{"compound": "WVS4", "space_group": "P-6m2, No. 187", "method": "PBE+D3(BJ)", "volume per atom [Å3/atom]": 16.9}
{"compound": "CrSSe", "space_group": "P3m1, No. 156", "system": "+0.5% biaxial strain parallel to (0001)", "method": "rev-vdW-DF2", "volume per atom [Å3/atom]": 18.4}